First-principles data

the third transition state in the aqueous cleavage of the Si-Si bond of Si(OH)2-Si on an edge of a ten-atom cage cut from silicon and capped with H, as on a (100) face (a cluster model of silicon) by HF2⁻, 3 further explicit waters, etchant at 1 mol/L, associative path; at this point: 3 H transfers by ωB97M-V/SMD//B3LYP-D4 => IAO atomic charge at the Si centre 1.59 e, net atomic charge of the leaving Si from IAO population analysis -0.20 e
α-cristobalite SiO2(101) with 4.9 Q³ silanols/nm², C atom (in a molecule with no bond to the surface; bonded to 3 H and N; one of 6 alike) of intact adsorbed SiH(NMe2)3, θ = 0.61 nm⁻² by HSE06 ΔSCF on r2SCAN+rVV10 geometries (remark: its lab check passed, but had no case like this) => C 1s binding energy (referenced to the vacuum level of the adsorbate-free surface, calibrated to one measured line) 290.85 eV
bare Cu(111), tetrakis(ethylmethylamido)hafnium adsorbed on a full inhibitor layer of butanethiol (bound by BuSH → C4H9S* + ½ H2; 6.1 per nm²), less one molecule per cell,, 1.48 nm² cell, gas at 10 Pa by transition-state theory on rev-vdW-DF2//r2SCAN+rVV10 (remark: not checked against measurements; with estimated vibrations) => log10 of the equilibrium fractional coverage by the intact molecule at 250 °C, ignoring reactions -11.9
slab model of the orthorhombic Pca21 Hf0.5Zr0.5O2 (111) surface (free-standing, 3 cation layers), polar axis along c, alternating Hf and Zr planes, 4 H2O adsorbed per 45 Å² surface cell on each side by HSE06 on r2SCAN+rVV10 geometries (remark: not checked against measurements; some molecules are loosely bound and turn easily; sensitive to the arrangement of H; the k-mesh can miss a band edge) => ionization potential E_vac − E_VBM at the positively polarized surface 5.95 eV, ionisation potential at the negatively polarised face 8.43 eV, electron affinity (positive polarization face) 0.94 eV, depth of the conduction band minimum below the vacuum level of the negative polar face 3.42 eV, calculated E_g (counting any surface states) 5.01 eV
aqueous conversion of [VO2Cl2]⁻ (tetrahedral, singlet) to [VO2Cl2(H2O)2]⁻ (octahedral, singlet), balancing H2O in the liquid state by LC-ωPBE-D3(BJ)/SMD//B3LYP-D4 with no outer waters (remark: not checked against measurements) => standard Gibbs free energy change at 25 °C 40.5 kJ mol⁻¹
non-crystalline InGaZnO4 carrying 6.9 OH per nm² of surface, C atom (bonded to 3 H and C; one of 3 alike) of intact adsorbed AlEt3, θ = 0.86 nm⁻² by PBEsol ΔSCF on r2SCAN+rVV10 geometries (remark: its lab check passed, but had no case like this; one small patch, and a learned potential made the glass; the surface is metastable, as it has a lower form; at best metastable, as a reacted form is lower) => C 1s binding energy (referenced to the vacuum level of the adsorbate-free surface, calibrated to one measured line) 289.01 eV
CF3COOH over Mo(110) half covered by a (2×1) O adlayer in threefold hollows, non-dissociative adsorption, θ = 0.89 nm⁻² by rev-vdW-DF2 (remark: at best metastable, as a reacted form is lower in r2SCAN+rVV10) => shortest O-Mo bond length between adsorbate and surface 2.27 Å
reaction Ru(cymene)(chd)* → Ru(cymene)* + chd* on Ru(0001) precovered with 0.6 cymene per nm², 1.59 nm² cell, chd: 1,3-cyclohexadiene, cymene: p-cymene by harmonic transition-state theory on rev-vdW-DF2 (remark: this method missed its lab check on clean surfaces' barriers; DFT didn't follow the whole path; the saddle is mainly another motion than the bond's breaking; may be too fast, as any rise to the separated fragments isn't counted) => log10 k_fwd (s⁻¹) at 200 °C -25.1, log10 k_fwd (s⁻¹) at 300 °C -18.2, log10 k_fwd (s⁻¹) at 400 °C -13.4, log10 of the probability of reaction per impinging gas molecule at 300 °C, provided the layer does not block it -23.2
the gas-phase abstraction Rh(EtCp)(chd) + H → Rh(cyclo[C(CH2CH2)CHCHCHCH])(chd) + H2, chd: 1,3-cyclohexadiene by transition-state theory with Eckart tunneling on ωB97M-V//ωB97X-D3(BJ) (remark: not checked against measurements; the pair may be trapped as a complex) => decadic logarithm of the fraction of reactive collisions in the infinite-pressure limit at 100 °C -7.6, decadic logarithm of the fraction of reactive collisions in the infinite-pressure limit at 200 °C -6.6, decadic logarithm of the fraction of reactive collisions in the infinite-pressure limit at 300 °C -5.9, decadic logarithm of the fraction of reactive collisions in the infinite-pressure limit at 400 °C -5.3
gaseous H3PO3, name: phosphonic acid by PBE0-D3(BJ)//ωB97X-D3(BJ) => IP_vert 11.33 eV
2×1-reconstructed Si(100) with each dimer atom terminated by one H, reaction Si-H* + HfCp(NMe2)3 → Si-NMe2* + HfH(C5H5)(NMe2)2 (ligand's swap with surface hydrogen), cell cross-section 1.18 nm² parallel to the surface by ωB97M-V//r2SCAN+rVV10 (remark: not checked against measurements; a lower path may exist) => ΔE‡ (from the adsorbed state) 1.23 eV, transition-state energy relative to the separated reactants 0.41 eV, barrier for the back reaction of the adsorbed products 0.92 eV, E_a,overall incl. desorption (largest energy increase from any state to a later one) 1.23 eV
non-crystalline HfO2 with 6.7 surface OH groups per square nanometer, reaction GaMe3 → GaMe2* + Me* (GaMe3 = trimethylgallium), cell footprint 1.19 nm² by HSE06-D3(BJ)//r2SCAN+rVV10 (remark: r2SCAN+rVV10 missed its lab check on barriers; one patch of a glass that a learned potential made) => barrier height measured from the adsorbed state 0.81 eV, transition-state energy relative to the separated reactants -0.43 eV
neutral Br atom interacting with a neutral Ta atom in vacuum, state: lowest found, energy reference: free atoms by scalar-relativistic MP2 (remark: not checked against measurements; lacks spin-orbit coupling, which matters here) => pair potential V(r) at r = 1.1 Å 130.2 eV, pair potential V(r) at r = 1.2 Å 84.98 eV, pair potential V(r) at r = 1.3 Å 54.39 eV, pair potential V(r) at r = 1.4 Å 34.15 eV, pair potential V(r) at r = 1.5 Å 20.79 eV, pair potential V(r) at r = 1.6 Å 11.95 eV
bare RuAl(110), I atom (bonded to 2 Ru of the surface) of reacted HI (split into I (on Ru) and H (on Ru)), coverage 1.00 per nm² by r2SCAN+rVV10 (remark: other products may be lower) => distance from adsorbate I to the bonded surface Ru atom 2.70 Å, height relative to the topmost heavy atom of the surface before adsorption 2.3 Å
wz-AlN:Ca,Si with 16.7% Ca and 16.7% Si as percentages of all cation sites, film orientation (0001), +1% biaxial strain, single quasi-random Al32Ca8Si8N48 supercell, mono-domain by LDA (remark: the same calculation in r2SCAN+rVV10 missed its lab check) => d33,eff of a clamped film along the film normal 5.56 pm/V
Ge(100)-(2×1), with one H on each dimer atom, reaction Ge-H* + MoO2Cl2 → Ge-Cl* + MoHO2Cl (ligand's swap with surface hydrogen), 1.28 nm² cell by RPBE//r2SCAN+rVV10 (remark: not checked against measurements) => binding energy before reaction (negative if bound) 0.38 eV, reaction energy from separated reactants to separated products 0.65 eV, reaction energy from separated reactants to adsorbed products, before desorption 1.19 eV, energy required to desorb the gaseous product -0.54 eV